Simulation summary

compound & space group & system & functional & remark & result \\
\hline
TiB2 (titanium diboride) & P6/mmm & solute Ta atoms, Δμi ≤ 0 and vacancy E_f ≥ 0 as the only bounds on the rich limits, no limits from other compounds & optB86b-vdW on r²SCAN geometries & not checked against measurements; may not be converged with the cell's size; this route is in doubt & equilibrium activation energy of diffusion as an interstitial, from its most stable site (Ti-rich) 14.00 eV; equilibrium activation energy of diffusion as an interstitial, from its most stable site (B-rich) 17.29 eV \\
HCHO* → HCO* + H* over the clean Al-terminated D023-ZrAl3(110) surface & - & - & rev-vdW-DF2 & this method missed its lab check & activation barrier from the adsorbed reactant 1.07 eV; energy of the transition state relative to the gas-phase reactant -0.77 eV \\
gas-phase ligand exchange Ni(CH2CHCH2)Cp + In(CH3)3 → Ni(CH3)Cp + In(CH2CHCH2)(CH3)2 & - & - & ωB97X-D3(BJ) & - & reaction entropy at 298 K and 1 bar 43.2 J/(mol K); zero-point contribution to the reaction enthalpy -4.7 kJ/mol \\
F⁻/NH4⁺ etching of the Si-H bond of the SiH2(GeH3)-H cluster (model for SiGe) in water & - & 3 additional explicit water molecules, 1 M preassociated etchant, associative pathway & ωB97M-V/SMD//B3LYP-D4 & this method missed its lab check & electronic energy of the reactant complex relative to the separated reactants -22.4 kJ/mol; electronic energy of the first transition state relative to the separated reactants (Si-F forms) 7.8 kJ/mol; electronic energy of the intermediate relative to the separated reactants (adduct) -9.0 kJ/mol; electronic energy of the second transition state relative to the separated reactants (Si-H breaks and H transfer) 49.8 kJ/mol; electronic energy of the product complex relative to the separated reactants -58.3 kJ/mol \\